Computed values

monoclinic InSbSe (Pm)
functional: r2SCAN+rVV10
lattice thermal conductivity along the most conductive direction at 300 K (BTE, r2SCAN): 7.03 W/mK